Calculations on an orthorhombic MgO3V(110) slab in Cmcm, no. 63 (9.3 Å slab) with N12-SX yield a maximum atom-resolved spin moment of 0.964 μB.